According to HSE06, a Ga dangling bond (backed by three N) with added H near the interface of Al2SiO5 on GaN(0001) (0.8 Å into the GaN from interface 1, the Ga face, (0001), of GaN against Al2SiO5) (remark: one site in one model; a lower structure may be missing; not checked against measurements) has a binding energy (bound if positive) versus interstitial H at a depth of 5.1 Å in GaN, Fermi energy at mid-gap of GaN of 0.50 eV and a ΔE$_b$ (positive if bound) with respect to H_i 5.1 Å deep in the GaN, E$_F$ = E$_{CBM}$(GaN) of 2.54 eV.